We ran r2SCAN on In4Ge5Se4Br2 in R-3m (element: Ge) and found that its mean Ge 3d5/2 core-level shift due to screening is 0.27 eV.